| Formula | Space group | Method | Energy width ΔE of the hyperbolic window [eV] | Average imaginary part of the interband relative permittivity (800–2500 nm) |
|---|---|---|---|---|
| YZn4 | I4/mmm, No. 139 | r2SCAN | 0.00 | 31 |
| NiAl2 | I4/mcm | r2SCAN | 0.00 | 34 |
| Mg2Ni3Si | P6_3/mmc, No. 194 | r2SCAN | 0.00 | 54 |
| Ga2SnBi | P2_1/m, No. 11 | r2SCAN+rVV10 | 0.00 | 82 |
| Nb5GaSb2 | I4/mcm, No. 140 | r2SCAN | 0.00 | 42 |
| SrMg2Cu4 | I4/mcm | r2SCAN | 0.00 | 33 |
| SrPd2Al5 | Immm, No. 71 | r2SCAN | 0.00 | 34 |
| Mg3IrPd2Ga3 | P-62m, No. 189 | r2SCAN | 0.00 | 37 |
| La3Ag2Al4 | C2/m | r2SCAN | 0.00 | 33 |
| CaRhPdAl5 | Imm2, No. 44 | r2SCAN | 0.00 | 42 |
| Ca3Ag4Sn4 | Immm, No. 71 | r2SCAN | 0.31 | 16 |
| Ca2Pt2Sn3 | C2/m, No. 12 | r2SCAN | 0.00 | 35 |